Calculated properties

compound	symmetry	case	functional	remark	result
Ga₄PdPtSc₂	Amm2	(010) facet, 8.4 Å thick layer	r2SCAN meta-GGA	-	workfunction 4.36 eV
V2Ir3Zn	P4/mmm	(101) surface, 10.7 Å film	HSE06 hybrid DFT	-	calculated Eg 0.00 eV
Ca2ZrPbO6	R3	-	vdW-DF3-opt1	-	calculated largest energy gap near the Fermi level 2.640 eV; calculated HOMO-LUMO gap 2.640 eV
PtCoIr₂	R3m	(112̄0) facet, 8.1 Å thick layer	DFT (PBEsol)	-	density of states N(E) averaged over approximately EF ± 0.2 eV 1.367 states/eV per atom; spin polarisation of the electronic states near the Fermi level -13.95 %; max. atomic spin moment ms 1.944 μ_B
Pd₆La₂P	R3̄m	(0001) facet, 22.6 Å thick layer	r²SCAN+SOC	-	surface energy σ 1.04 J/m²
Ir4Ni	I4/m	-	r2SCAN meta-GGA	-	V/N 13.6 Å^3/atom
C15 Cr₂Nb	Fd3̄m	Ir-for-Cr substitution, 1 in every 16 substituted	vdW-DF-cx	doubtful: it includes the strain energy of another functional's geometry	substitutional energy -0.83 eV
MoTiNb₂C₄	I4̄m2	-	DFT (PBEsol)	-	V/N 10.5 Å^3/atom